Simulation summary

Zn/Si co-substituted wurtzite AlN with cation-site fractions of 4.17% Zn and 4.17% Si, stress-free, one quasi-random Al44Zn2Si2N48 cell, uniform polarization reversal through the layered hexagonal structure | r2SCAN meta-GGA (remark: not checked against measurements) | ferroelectric switching barrier 261.7 meV per formula unit | relative energy of the reversed state (initial state = 0, dopants not redistributed) 0.8 meV per formula unit | c-axis spontaneous polarization, half the polarization change on switching 135.6 μC/cm²
Pca2₁ ZrO2 with 6.25% Sc on cation sites, compensated by vacancies on 1.56% of O sites, (111) film at -1% biaxial strain, one quasi-random Zr30Sc2O63 cell, uniform polarization reversal with the polar and spacer layers swapping roles | DFT (PBEsol) (remark: not checked against measurements) | ferroelectric switching barrier 37.8 meV per formula unit | relative energy of the reversed state (initial state = 0, dopants not redistributed) 16.4 meV per formula unit | c-axis spontaneous polarization, half the polarization change on switching 52.5 μC/cm²
polar orthorhombic (Pca21) ZrO2 with Ce on 6.25% of the cation sites, (111) film at -2% biaxial strain, one quasi-random Zr30Ce2O64 cell, uniform polarization reversal with oxygen crossing the cation planes, through Pbcm | r2SCAN meta-GGA (remark: not checked against measurements) | ferroelectric switching barrier 128.7 meV per formula unit | relative energy of the reversed state (initial state = 0, dopants not redistributed) 5.3 meV per formula unit | c-axis spontaneous polarization, half the polarization change on switching 67.6 μC/cm²
Pca2₁ Hf0.5Zr0.5O2 with 6.25% Er on cation sites, compensated by vacancies on 1.56% of O sites, stress-free, one quasi-random Hf15Zr15Er2O63 cell, uniform polarization reversal with oxygen crossing the cation planes, through Pbcm | r2SCAN+rVV10 (remark: not checked against measurements) | ferroelectric switching barrier 147.4 meV per formula unit | relative energy of the reversed state (initial state = 0, dopants not redistributed) 3.4 meV per formula unit | c-axis spontaneous polarization, half the polarization change on switching 66.5 μC/cm²
Ga–Sc co-doped polar o-phase Hf0.5Zr0.5O2 (Pca2_1) with Ga on 3.12% and Sc on 3.12% of cation sites, compensated by vacancies on 1.56% of O sites, stress-free, one quasi-random Hf15Zr15GaScO63 cell, lowest unconstrained path found for polarization reversal in 32 formula units | DFT-LDA (remark: not checked against measurements) | ferroelectric switching barrier 41.7 meV per formula unit
wurtzite ZnO doped with Mg (50% of all cation sites), with the dopants restricted to alternating c-planes, stress-free, Zn24Mg24O48 cell, lowest unconstrained path found for polarization reversal in 48 formula units | r2SCAN+rVV10 (remark: not checked against measurements; its saddle is one of uniform reversal) | ferroelectric switching barrier 33.2 meV per formula unit
polar orthorhombic (Pca21) HfO2 with In on 3.12% of the cation sites and Nb on 3.12% of the cation sites, stress-free, one quasi-random Hf30InNbO64 cell, uniform polarization reversal through the tetragonal structure | r2SCAN meta-GGA (remark: not checked against measurements) | ferroelectric switching barrier 78.1 meV per formula unit | relative energy of the reversed state (initial state = 0, dopants not redistributed) -0.8 meV per formula unit | c-axis spontaneous polarization, half the polarization change on switching 51.9 μC/cm²
wurtzite GaN doped with Sc (25% of all cation sites), with the dopants restricted to alternating c-planes, stress-free, Ga36Sc12N48 cell, uniform polarization reversal through the layered hexagonal structure | DFT (PBEsol) (remark: not checked against measurements) | ferroelectric switching barrier 265.3 meV per formula unit | relative energy of the reversed state (initial state = 0, dopants not redistributed) 0.1 meV per formula unit
polar orthorhombic (Pca21) Hf0.5Zr0.5O2 with Si on 6.25% of the cation sites, (111) film at 0% biaxial strain, one quasi-random Hf15Zr15Si2O64 cell, uniform polarization reversal with oxygen crossing the cation planes, through Pbcm | HSE06 on r2SCAN+rVV10 geometries (remark: not checked against measurements) | ferroelectric switching barrier 213.0 meV per formula unit
polar orthorhombic (Pca21) HfO2 with Ba on 3.12% of the cation sites and compensating vacancies on 1.56% of the O sites, (111) film at 0% biaxial strain, one quasi-random Hf31BaO63 cell, lowest unconstrained path found for polarization reversal in 32 formula units | HSE06 on r2SCAN+rVV10 geometries (remark: not checked against measurements) | ferroelectric switching barrier 48.1 meV per formula unit
polar o-HfO2 co-doped on the cation sublattice with Y (6.25%) and Nb (6.25%), stress-free, one quasi-random Hf28Y2Nb2O64 cell, uniform polarization reversal with oxygen crossing the cation planes, through Pbcm | DFT-LDA (remark: not checked against measurements) | ferroelectric switching barrier 155.3 meV per formula unit | relative energy of the reversed state (initial state = 0, dopants not redistributed) 0.9 meV per formula unit | c-axis spontaneous polarization, half the polarization change on switching 67.1 μC/cm²
wurtzite Al0.67Sc0.33N with Y on 2.08% of the cation sites, stress-free, one quasi-random Al31Sc16YN48 cell, uniform polarization reversal through the layered hexagonal structure | r2SCAN meta-GGA (remark: not checked against measurements) | ferroelectric switching barrier 93.8 meV per formula unit | relative energy of the reversed state (initial state = 0, dopants not redistributed) 3.8 meV per formula unit
polar o-HfO2 co-doped on the cation sublattice with Lu (6.25%) and Nb (6.25%), stress-free, one quasi-random Hf28Lu2Nb2O64 cell, lowest unconstrained path found for polarization reversal in 32 formula units | DFT (PBEsol) (remark: not checked against measurements) | ferroelectric switching barrier 56.3 meV per formula unit
La–Ge co-doped polar o-phase Hf0.5Zr0.5O2 (Pca2_1) with La on 6.25% and Ge on 3.12% of cation sites, compensated by vacancies on 1.56% of O sites, stress-free, one quasi-random Zr15Hf14La2GeO63 cell, uniform polarization reversal through the tetragonal structure | r2SCAN meta-GGA (remark: not checked against measurements; includes an atom's hop to another site) | ferroelectric switching barrier 36.0 meV per formula unit | relative energy of the reversed state (initial state = 0, dopants not redistributed) -3.7 meV per formula unit | c-axis spontaneous polarization, half the polarization change on switching 45.0 μC/cm²
In-substituted wurtzite AlN (4.17% cation-site substitution), stress-free, one quasi-random Al46In2N48 cell, uniform polarization reversal through the layered hexagonal structure | DFT (PBEsol) (remark: not checked against measurements) | ferroelectric switching barrier 217.0 meV per formula unit | relative energy of the reversed state (initial state = 0, dopants not redistributed) 0.0 meV per formula unit | c-axis spontaneous polarization, half the polarization change on switching 132.9 μC/cm²
Sc-substituted wurtzite AlN (16.7% cation-site substitution), (0001) film at -1% biaxial strain, one quasi-random Al40Sc8N48 cell, uniform polarization reversal through the layered hexagonal structure | DFT (PBEsol) (remark: not checked against measurements) | ferroelectric switching barrier 364.3 meV per formula unit | relative energy of the reversed state (initial state = 0, dopants not redistributed) 1.0 meV per formula unit
Y-substituted wurtzite Al0.67Sc0.33N (8.33% cation-site substitution), (0001) film at +3% biaxial strain, one quasi-random Al28Sc16Y4N48 cell, lowest unconstrained path found for polarization reversal in 48 formula units | DFT (PBEsol) (remark: not checked against measurements) | ferroelectric switching barrier 24.6 meV per formula unit
polar Pca2₁ phase of Hf0.5Zr0.5O2 with 12.5 cat.% La and F on 6.25% of anion sites, stress-free, one quasi-random Hf14Zr14La4O60F4 cell, uniform polarization reversal with oxygen crossing the cation planes, through Pbcm | DFT-LDA (remark: not checked against measurements) | ferroelectric switching barrier 148.3 meV per formula unit | relative energy of the reversed state (initial state = 0, dopants not redistributed) 18.6 meV per formula unit | c-axis spontaneous polarization, half the polarization change on switching 68.1 μC/cm²
O-deficient orthorhombic Pca2_1 HfO2 with uncompensated vacancies on 1.56% of the O sites, (001) film at +2% biaxial strain, Hf32O63 cell, lowest unconstrained path found for polarization reversal in 32 formula units | r2SCAN meta-GGA (remark: not checked against measurements; the path passes a structure below both polar states; the saddle is unconfirmed; its saddle is one of uniform reversal; a path that begins at a vacancy wasn't tried) | ferroelectric switching barrier 23.1 meV per formula unit
B-substituted wurtzite GaN (16.7% cation-site substitution), (0001) film at -2% biaxial strain, one quasi-random Ga40B8N48 cell, lowest unconstrained path found for polarization reversal in 48 formula units | r2SCAN meta-GGA (remark: not checked against measurements) | ferroelectric switching barrier 109.3 meV per formula unit
Mg,O-codoped wurtzite Al0.67Sc0.33N with 4.17% of the cation sites occupied by Mg and 4.17% of the anion sites by O, stress-free, one quasi-random Al30Sc16Mg2N46O2 cell, lowest unconstrained path found for polarization reversal in 48 formula units | HSE06 on r2SCAN+rVV10 geometries (remark: not checked against measurements) | ferroelectric switching barrier 59.8 meV per formula unit
Pca2₁ Hf0.5Zr0.5O2, (001) film at +3% biaxial strain, one quasi-random Hf16Zr16O64 cell, uniform polarization reversal with oxygen crossing the cation planes, through Pbcm | DFT (PBEsol) (remark: not checked against measurements) | ferroelectric switching barrier 159.3 meV per formula unit | c-axis spontaneous polarization, half the polarization change on switching 72.6 μC/cm²
polar orthorhombic (Pca21) Hf0.5Zr0.5O2 with Ga on 6.25% of the cation sites and compensating vacancies on 1.56% of the O sites, stress-free, one quasi-random Hf15Zr15Ga2O63 cell, uniform polarization reversal with the polar and spacer layers swapping roles | r2SCAN meta-GGA (remark: not checked against measurements) | ferroelectric switching barrier 41.3 meV per formula unit | relative energy of the reversed state (initial state = 0, dopants not redistributed) 20.6 meV per formula unit | c-axis spontaneous polarization, half the polarization change on switching 42.9 μC/cm²
Gd-substituted wurtzite AlN (16.7% cation-site substitution), (0001) film at +3% biaxial strain, one quasi-random Al40Gd8N48 cell, lowest unconstrained path found for polarization reversal in 48 formula units | r2SCAN meta-GGA (remark: not checked against measurements) | ferroelectric switching barrier 50.8 meV per formula unit